First-principles data

| Crystal | Symmetry | System | Method | Seebeck coefficient at 600 K and a hole concentration of 10²⁰ cm⁻³ in the constant relaxation time approximation [uV/K] | Transport effective mass of holes for p = 10²⁰ cm⁻³ at 600 K [mₑ] | Complexity factor (p-type, 10²⁰ carriers/cm³, 600 K) | Peak thermoelectric power factor (PF) for holes at 600 K with a constant relaxation time of 10 fs [μW/(cm K²)] | Best-axis power factor S²σ at optimal hole doping at 600 K for a relaxation time of 10 fs [μW/(cm K²)] | Ratio of the maximum p-type power factor along the best axis to the worst-axis power factor at the same carrier concentration and 600 K |
|---|---|---|---|---|---|---|---|---|---|
| chalcopyrite ZnSiAs2 | I-42d | temperature: 600, bands: hse06, doping: 20 | Boltzmann transport at a constant relaxation time (r2SCAN's bands fitted to HSE06's, with spin-orbit coupling) | 190 | 0.47 | 2.9 | 30.8 | 33.2 | 1.1 |
| Bi4SnTe7 | P-3m1 | temperature: 600, bands: hse06, doping: 20 | Boltzmann transport at a constant relaxation time (r2SCAN's bands fitted to HSE06's, with spin-orbit coupling) | 135 | 0.20 | 5.4 | 26.2 | 29.0 | 1.4 |